PBEsol run on ZrRuSe [#216] finished: volume = 18 Å³ per atom
HSE06 run on MgCu2GeSe4 [#121], -1.5% strain applied along the [001] axis finished: theoretical energy band gap = 1.3 eV
SevenNet-l3i5 (machine-learned potential) run on Y3NbO7 [Cmcm] finished: volume = 13 Å³ per atom
LDA run on BaSrNb2O6 [#225] finished: heat of formation = -3.2 eV per atom
ωB97X run on LiScSn2O6 [R3], +2.4% uniaxial strain along [0001] finished: volume = 12 Å³ per atom
r2SCAN run on Ti4Ru3Cu [#47] finished: heat of formation = -0.6 eV per atom
PBEsol run on In2AlGaPAs3 [#8] finished: highest Γ-point phonon frequency of the simulation cell = 382.9 1/cm, mixing enthalpy with respect to Fmm2 In2Al2PAs3 and Fmm2 In2Ga2PAs3 = 1.132 meV per atom
PBEsol run on GaB3Sb3As [#25] finished: lowest optical-branch frequency at the BZ center (negative for an imaginary mode) = 81.37 1/cm
PBEsol+D3(BJ) run on Sr3ZnMg3Si2 [#189] finished: heat of formation = -0.3 eV per atom
r²SCAN+D3(BJ) run on Y2Na2S2TeSe [#38] finished: electron effective mass = 0.41 m_e
PBEsol run on Pd3ZnO6 [Cmmm] (remark: without LO-TO splitting) finished: highest optical phonon frequency at Γ = 727 1/cm
PET-OMAD-S (machine-learned potential) run on Si6CSn3Ge2 [#5] finished: isotropic shear modulus μ (Hill approximation) = 38.11 GPa, E_Hill = 98.32 GPa, highest Γ-point phonon frequency of the simulation cell = 619.7 1/cm, mixing enthalpy with respect to C2 Si6CGe5 and C2 Si6CSn5 = 42.13 meV per atom, Poisson's ratio (Voigt–Reuss–Hill average) = 0.290, longitudinal sound velocity vl (polycrystalline) = 5.401 km/s
HSE06 run on MgCN2 [#194] finished: theoretical energy band gap = 5.0 eV
PET-OMat-S (machine-learned potential) run on HfV2N [P4/nmm] finished: isotropic shear modulus μ (Hill approximation) = 81.47 GPa, E_Hill = 215.3 GPa, C11 = 332.6 GPa, C12 = 157.0 GPa, C13 = 128.1 GPa, C33 = 319.4 GPa
HSE06 run on Mo2Ge3 [#139] finished: heat of formation = 0.0 eV per atom
SCAN run on GaAl4N5 [#71] finished: theoretical Eg (direct) = 4.074 eV